DFT results

Within r²SCAN shifted to the HSE06 gap, La3MnAlS7 in P63 is found to have a direct-transition absorption onset at α = 1 × 10⁴ cm⁻¹ of 3.11 eV, a calculated absorption onset relative to the band gap of 0.11 eV, a direct-transition absorption onset at α = 10 × 10⁴ cm⁻¹ of 3.44 eV, a direct absorption coefficient at 589 nm of 0.00 per μm and an ideal solar conversion efficiency of a 0.5 micron thick PV cell without phonon-assisted absorption of 3.2 %. LaSeS in P4/nmm was studied in r2SCAN, where its Drude plasma frequency equals 5.23 eV, its rms Fermi velocity ⟨v_F²⟩^(1/2) equals 12.5 ×10⁵ m/s, its product of electrical resistivity ρ and carrier mean free path λ equals 23.3 ×10⁻¹⁶ Ω m², its lowest free-carrier plasma energy equals 0.52 eV, its maximum Drude plasma frequency equals 6.39 eV and its product of resistivity and electron mean free path along the most favourable axis equals 15.7 ×10⁻¹⁶ Ω m². Nb<sub>3</sub>FeSe<sub>8</sub>S<sub>2</sub> in Pm was studied in r²SCAN+rVV10, where its magnetization M equals 0.00 Bohr magnetons per atom. Within HSE06, C₇H₁₃EuN₂O₁₂ in P1̄, triclinic is found to have a calculated direct band gap of 2.96 eV.